First-principles data

Cd2SiTe4 [I-42m], on the lattice of Hg2SiTe4 by MACE-MPA-0 (machine-learned potential) => elastic stiffness constant C44 15.96 GPa, Poisson's ratio (Voigt–Reuss–Hill average) 0.275, longitudinal wave velocity of the polycrystalline aggregate 2.613 km/s, transverse sound velocity vt of the polycrystalline aggregate 1.455 km/s, θD from the mean sound velocity 146.0 K